{"compound": "GaScLa2O6", "space_group": "P21/c, monoclinic", "method": "r2SCAN", "magnetization M [Bohr magnetons per atom]": 0.00}
{"compound": "CdPt2Sb", "space_group": "Pbcm, orthorhombic", "system": "(010)-oriented surface", "method": "r2SCAN+rVV10", "work function Φ [eV]": 4.54}
{"compound": "Al9Co3Y2", "space_group": "Cmcm, orthorhombic", "system": "H_i", "method": "r2SCAN", "binding energy Eb of one inserted H atom [eV]": 0.39, "relaxation volume Ω_rel of an interstitial hydrogen atom [Å^3]": 0.7, "change in total cell magnetisation on addition of one hydrogen atom [μB]": 0.00}
{"compound": "WSn7Zn8Cu8Ag8Se32", "space_group": "I-4, tetragonal", "method": "r2SCAN+rVV10", "mass density [g cm⁻³]": 5.85, "energy relative to the most stable decomposition products [meV/atom]": 58, "E_coh per atom [eV per atom]": 3.38}
{"compound": "La5As4Se", "space_group": "Immm, orthorhombic", "system": "(010)-oriented surface", "method": "r2SCAN", "energy of hydrogen adsorption with the regularized-restored SCAN (r²SCAN) functional [eV]": 0.42, "adsorption energy of NH2 calculated with the r²SCAN functional [eV]": -0.40, "r2SCAN adsorption energy of H relative to that of NH2 [eV]": 0.82}
{"compound": "Al2YGe2", "space_group": "P-3m1, trigonal", "method": "r2SCAN", "magnetization M [Bohr magnetons per atom]": 0.00}
{"compound": "2H-WS2", "method": "r2SCAN+D4", "magnetization M [Bohr magnetons per atom]": 0.00}
{"compound": "Al24Ga7TlN32", "space_group": "Cm, monoclinic", "system": "(110)-oriented surface", "method": "r2SCAN", "specific surface energy [J m⁻²]": 2.22}
{"compound": "KAlTe2", "space_group": "C2/c", "system": "(001) surface, atoms: as cut", "method": "r2SCAN+rVV10", "semilocal ionization energy [eV]": 4.81, "electron affinity at the semilocal level [eV]": 2.32}
{"compound": "AlB2-type VB2", "space_group": "P6/mmm", "observed": "bulk modulus 322 GPa", "method": "PBEsol", "bulk modulus B [GPa]": 301}
{"compound": "Rh2Ge", "space_group": "Pnma", "method": "r2SCANh", "maximum local magnetic moment [μB]": 0.31, "μ_0M_s [T]": 0.12}
{"compound": "Mg31AgO32", "space_group": "P4/mmm, tetragonal", "method": "r2SCAN0", "formation energy per atom [eV per atom]": -2.90}
{"compound": "HgPd12Ti3", "space_group": "P4/mmm, tetragonal", "method": "r2SCAN", "mass density [g cm⁻³]": 11.12, "energy relative to the most stable decomposition products [meV/atom]": -5, "E_coh per atom [eV per atom]": 4.55, "N(EF) [per eV per atom]": 0.31}
{"compound": "SnZrO4", "space_group": "Cmmm, orthorhombic", "system": "temperature: 300, carriers: electrons, doping: 19", "method": "AMSET in r2SCAN with spin-orbit coupling", "μe (AMSET, 300 K) [cm²/(V s)]": 146, "Seebeck coefficient calculated with AMSET at 300 K and an electron concentration of 10¹⁹ cm⁻³ [μV/K]": -144, "peak n-type thermoelectric power factor S²σ at 300 K from AMSET [μW/(cm K²)]": 4.1}
{"compound": "Ag16CdZn7Si8Se32", "space_group": "I-4", "system": "(103) surface", "method": "r2SCAN", "specific surface energy [J m⁻²]": 0.42}
{"compound": "Ti2CN", "space_group": "R-3m, rhombohedral", "system": "(10-14)-oriented surface", "method": "the study of adsorption in BEEF-vdW (on RPBE's structures)", "standard deviation of the oxygen adsorption energy over the BEEF-vdW ensemble [eV]": 0.12}